Crystal  Space group  Theory  Splitting between the top valence band and the next same-spin band [eV]  Splitting between the highest spin-up and highest spin-down valence states [eV]
MgCeTlCl6  P-31c  r²SCAN+U  0.00  1.32